Computed values

GeO (No. 198); DFT-PBEsol; frequency of the lowest Γ-point optical mode (negative values denote imaginary frequencies): 113.7 cm⁻¹; Tr(κ_L)/3 at 300 K: 6.166 W/mK; lattice thermal conductivity (κ_xx + κ_yy + κ_zz)/3 at 300 K with one isotope per element: 6.267 W/mK
Ca3MgO4 (No. 215), same cell size and shape as MgCd3O4; DFT-r2SCAN; calculated minimum direct band gap: 3.606 eV
AlAgZr (No. 187); DFT-PBEsol (remark: without LO-TO splitting); highest Γ-point phonon frequency: 313 cm⁻¹
NbTi2Sb (No. 40); DFT-PBEsol; volume: 17.4 Å³ per atom